When orthorhombic Ge2N2O in Cmc2_1 is calculated with HSE06@PBE, the computed maximum bandgap in the neighbourhood of the Fermi energy is 4.098 eV and the computed energy gap between occupied and unoccupied states is 4.098 eV.

Experiment gives SnS2 (P-3m1) an ionisation energy of 6.44 eV (single crystal, 300 K, slight surface contamination, possible band bending, XPS). When a 2D slab of 1T-SnS2 (1 layer) is calculated with B3LYP, the ionization potential is 7.5 eV.

When monoclinic ordered GeS0.2Te0.8(010) in Cm (8.2 Å film) is calculated with PBE (remark: doubtful: it includes the strain energy of another functional's geometry), the surface formation energy is 0.2 J/m^2.

We ran MACE-MPA-0 (machine-learned potential) on Fe2Ni3 in R-3m and found that its bulk elastic modulus is 180 GPa.

When a (010)-oriented film of AlBa2Sb (about 10 Å thick (on the ordered crystal's own axes), with Bi for the outermost Sb) is calculated with PBE, the WF is 2.9 eV.

When In substituting for Co (6-fold site) in Co3O4 in I41/amd (1 in 12) is calculated with PBEsol, the largest local magnetic moment (spin contribution) is 2.328 μ_B.

When zircon-type VBiO4(110) (7.8 Å film) is calculated with PBE+U, the surface formation energy is 0.5 J/m^2.

When orthorhombic Bi3Al2Ga2As in Fmm2 is calculated with PBE (remark: doubtful: it includes the strain energy of another functional's geometry), the formation energy is 0.0 eV per atom.

We ran PBEsol on the (010) surface of NaAgH2F4 in C2/m (3.5 Å film) and found that its CBM depth below vacuum is 3.0 eV.

When orthorhombic LaBa3As2(100) in Immm (9.3 Å film) is calculated with PBEsol, the surface formation energy is 0.4 J/m^2.

We ran PBE on Sn substituting for Lu in LuSc2N3 in C2/m (1 in 5) and found that its energy of substitution is 4.5 eV.

We ran PBEsol on monoclinic TaInS2Se2(001) in P2_1/c (12.7 Å film) and found that its ionization potential is 5.8 eV.

When AlAs (F-43m) is measured, the ionisation energy is 6 eV. When the (110) surface of zinc-blende AlAs in F-43m (6.1 Å film) is calculated with PW91, the ionization potential is 5.4 eV.

We ran PBE on the neutral point defect Sn_{i} in tetragonal ordered Sn0.2Si0.8C in I-4m2 (50-atom cell) and found that its computed maximum bandgap in the neighbourhood of the Fermi energy is 0.330 eV and its computed energy gap between occupied and unoccupied states is 0.000 eV.

We ran PBE on the point defect P_{Si} (site 5 of 9) in orthorhombic Ge5Si9 in Imm2 (11.1% P) and found that its computed energy gap between occupied and unoccupied states is 0.000 eV.

When the (110) surface of TaMo4 in I4/m (14.9 Å film) is calculated with EAM (force field), the surface formation energy is 2.4 J/m^2.

We ran PET-MAD-S 1.6 (machine-learned potential) on Zn4SeS2Te in Amm2 and found that its bulk elastic modulus is 62 GPa.

We ran WC on tetragonal RuWTa2 in P4/mmm (remark: doubtful: it includes the strain energy of another functional's geometry) and found that its formation energy is -0.3 eV per atom.

In the lab, GeSb2Te4 (stable, layered, R-3m) shows a density of 6.467 g/cm³ (calculated from lattice parameters). When rhombohedral GeSb2Te4 in R3m is calculated with rVV10, the cell parameter a is 4.353 Å, the lattice constant c is 41.96 Å, the ρ_calc is 5.981 g cm⁻³, the mean distance to the closest neighbouring atom is 3.028 Å and the mean interlayer distance is 13.99 Å.

We ran LDA on a (100) film of Co4Pd3 (about 10 Å thick ({211} on the underlying cubic axes), with Pt for the outermost Pd) and found that its average DOS within approximately ±0.2 eV of the Fermi level is 1.129 states/eV per atom, its spin polarisation near the Fermi level is -65.92 % and its largest local magnetic moment (spin contribution) is 1.864 μ_B.

When a sheet of SnBiSbTe4 in R3m (1 layer) is calculated with rev-vdW-DF2, the ionization potential is 5.2 eV.

We ran PBEsol on In4Ga3P6As in Cm and found that its formation energy is -0.3 eV per atom.

We ran r²SCAN on a neutral Cu interstitial in rock-salt ScAs in Fm-3m (32-atom cell) and found that its average DOS within approximately ±0.4 eV of the Fermi level is 0.153 states/eV per atom.

When zinc-blende BiIn(110) (4.7 Å film) is calculated with LDA, the surface formation energy is 0.4 J/m^2.